Q: What does PET-OMat-S (machine-learned potential) give for FeRuN4 in P2/m (1 + 1 superlattice)?
A: The shear modulus (Hill average) is 183.3 GPa, the Young's modulus (Hill average) is 448.9 GPa, the highest zone-centre vibration of the computed cell is 1048 cm⁻¹, the Poisson's ratio (Hill average) is 0.225, the longitudinal speed of sound in a polycrystal is 8.596 km/s and the transverse speed of sound in a polycrystal is 5.122 km/s.